Formula & Space group & System & Theory & Remark & Theoretical highest occupied to lowest unoccupied eigenvalue gap [eV] \\
\hline
In2CTe & R3m & N substituting for C, 1 in 7 & DFT-PBE & - & 0.000 \\
InGaPAs & Pmm2 & Cd substituting for In, 1 in 8 & DFT-PBE & - & 0.000 \\
rock-salt ScN & Fm-3m, cubic & - & PW91 & doubtful: the k-points may have missed a band edge, or a crossing of bands & 0.032 \\
hexagonal Na3P & P6_3/mmc, hexagonal & Sn_P center, 1 out of 6 & DFT-PBE & - & 0.000 \\
Ga3Al3As5Sb & P3m1, trigonal & Zn_Al center (site 2 of 3), 1 out of 12 & DFT-PBE & - & 0.000 \\
In3Al3As2Sb4 & P3m1, trigonal & - & DFT (LDA) & - & 0.000 \\
YScGaN3 & P3m1, trigonal & Ge_N center (next to 3 Ga and 3 Sc), 1 out of 12 & mBJ & - & 0.132 \\
Ca3PbF8 & Pm-3m & neutral O interstitial, 24-atom cell & HSE06@PBE & - & 4.242 \\
InGaAs2 & P3m1 & neutral As interstitial, 36-atom cell & DFT (r2SCAN) & doubtful: the moment doesn't fit the electron count, so bands are partly filled on this k-mesh & 0.000 \\
chalcopyrite AgInSe2 & I-42d, tetragonal & Zn_Ag center, dopant: Zn, 12.5% & optB88-vdW & - & 0.000 \\
Ni3Pb2S2 & R-3m, rhombohedral & neutral V_Pb center (8-fold site), supercell size: 28 atoms & DFT-PBEsol & - & 0.000 \\
Ge3Si & P3m1, trigonal & As_Ge center (site 4 of 6), dopant: As, 16.7% & DFT-PBEsol & - & 0.000 \\
Ga6N5P & Cm, monoclinic & C_N center (site 2 of 5), dopant: C, 20% & r2SCAN+D4 & - & 0.000 \\
Ge6Si & C2/m, monoclinic & As_Ge center (site 3 of 6), 1 out of 36 & DFT-PBEsol & - & 0.000 \\
In3Ga2P4As & R3m, rhombohedral & Si_P center (site 4 of 4), dopant: Si, 25% & MS2 & - & 0.000 \\
GaAl5Sb6 & P3m1, trigonal & neutral V_Sb center (site 4 of 6), supercell size: 48 atoms & DFT-PBEsol & - & 0.000 \\
Hf3ZrSe8 & P2/m, monoclinic & neutral V_Hf center (site 3 of 3), supercell size: 24 atoms & PBE+D3(BJ) & doubtful: the moment doesn't fit the electron count, so bands are partly filled on this k-mesh & 0.000 \\
W2Mo2S7Se & P3m1, trigonal & P_S center (site 4 of 7), dopant: P, 4.76% & rev-vdW-DF2 & - & 0.000 \\
TiNiGe & Pnma, orthorhombic & neutral V_Ni center, supercell size: 24 atoms & DFT-PBEsol & - & 0.000 \\
Al4P3As & R3m, rhombohedral & neutral V_As center, supercell size: 32 atoms & PBE0 & - & 0.000 \\
laitakarite (Bi4Se3) & R-3m & neutral Se vacancy (6-fold site), under +0.8% of biaxial strain in the (0001) plane, 28-atom cell & PBE+D3(BJ) & - & 0.000 \\
InGa5As6 & Pm, monoclinic & - & DFT (LDA) & - & 0.021 \\
In5AlSb6 & Pmm2, orthorhombic & - & PBE+D3 & - & 0.041 \\
In2Ga2SSe3 & P3m1, trigonal & P_S center, 1 out of 4 & DFT (LDA) & doubtful: the moment doesn't fit the electron count, so bands are partly filled on this k-mesh & 0.000 \\